When the Sr-La-Au compound SrLa₂Au [P4mm] is calculated with GGA-PBEsol, the density of states within about 0.2 eV of the Fermi level is 1.188 states/eV per atom, the shear modulus (Hill average) is 17.13 GPa, the Young's modulus (Hill average) is 43.05 GPa, the elastic constant C11 is 60.86 GPa, the elastic constant C12 is 15.42 GPa and the elastic constant C13 is 20.25 GPa.
When the Y-Sc-Zn-Ni compound YScZnNi [F4̄3m] is calculated with GGA-PBEsol, the density of states within about 0.2 eV of the Fermi level is 0.638 states/eV per atom, the mean Fermi velocity is 4.009 10⁵ m/s, the shear modulus (Hill average) is 22.69 GPa, the Young's modulus (Hill average) is 62.71 GPa, the elastic constant C11 is 135.2 GPa and the elastic constant C12 is 65.06 GPa.
When the Zr-Co-Ni-Zn compound ZrCoNiZn [F4̄3m] is calculated with HSE, the density of states within about 0.2 eV of the Fermi level is 0.658 states/eV per atom, the mean Fermi velocity is 4.017 10⁵ m/s, the elastic constant C11 is 77.16 GPa, the elastic constant C12 is 205.5 GPa and the elastic constant C44 is 85.01 GPa.
When Ti3MoAl4 [C2] is calculated with DFT-LDA, the density of states within about 0.2 eV of the Fermi level is 0.880 states/eV per atom.
We ran DFT-LDA on MoHfS₂Te₂ [P3̄m1] and found that its density of states within about 0.2 eV of the Fermi level is 0.806 states/eV per atom and its largest spin moment on one atom is 0.000 μB.
When CoBi2O6 [P-31m] (+1.6% uniaxial strain along [0001]) is calculated with PBEsol+SOC, the density of states within about 0.2 eV of the Fermi level is 0.373 states/eV per atom, the largest spin moment on one atom is 2.616 μB and the largest orbital moment on one atom, in size is 0.165 μB.
When the Ba-Ir-Zn-In compound BaIrZnIn [R3m] is calculated with MS-B86bl, the density of states within about 0.2 eV of the Fermi level is 0.655 states/eV per atom and the mean Fermi velocity is 3.600 10⁵ m/s.
We ran DFT-LDA on the Co-Ni-Al compound Co₂NiAl [P4/mmm] (P = 12 GPa) and found that its density of states within about 0.2 eV of the Fermi level is 1.383 states/eV per atom, its mean Fermi velocity is 1.994 10⁵ m/s, its spin polarisation near the Fermi level is -32.21 % and its largest spin moment on one atom is 0.932 μB.